Computed values

Task: estimate the PET-OMat-S+D3(BJ) (machine-learned potential) result for orthorhombic Ge2 Mg1 O5 [Cmcm, #63] (remark: without LO-TO splitting).
Answer: highest Γ-point phonon frequency 829 1/cm

Q: What does vdW-DF-cx give for BeTe [Fm-3m]?
A: The DOS within ~0.2 eV of EF is 0.307 states/eV per atom, the average Fermi velocity is 6.654 10⁵ m/s and the energy relative to zinc blende is 434.2 meV/atom.

Q: What does rVV10 give for PbSTe [P63mc] (on the lattice of SnSTe) (remark: without LO-TO splitting)?
A: The highest Γ-point phonon frequency is 196 1/cm.

Q: What does DFT-PBEsol give for tetragonal As5 B1 Ga4 [I-4m2, #119]?
A: The transverse elastic wave velocity in the polycrystal is 3.039 km/s and the elastic Debye temperature θD is 365.6 K.

Q: What does HLE16 give for monoclinic ordered SrSiAs1.5P0.5 [C2, #5]?
A: The directional harmonic mean hole mass ⟨1/mh*⟩⁻¹ is 0.422 m0.

Q: What does DFT-PBEsol give for rhombohedral Ag1 Bi1 Br6 Na2 [R3, #146]?
A: The V/N is 29.9 Å³/atom.

Q: What does GAM give for cubic Ag1 Al1 Hf1 Pd1 [F-43m, #216]?
A: The DOS within ~0.2 eV of EF is 0.370 states/eV per atom, the average Fermi velocity is 4.713 10⁵ m/s, the shear modulus (VRH average) is 38.90 GPa, the aggregate Young's modulus Y (VRH) is 106.3 GPa, the c11 is 148.0 GPa and the c12 is 124.1 GPa.

Q: What does r2SCAN+rVV10 give for tetragonal Ag1 Al1 O4 Si1 [I-4, #82]?
A: The E_form is -2.52 eV atom⁻¹.